With DFT (PBEsol), we obtain for La$_{2}$CuAl$_{3}$ (Cm) an enthalpy of formation of -0.40 eV/atom.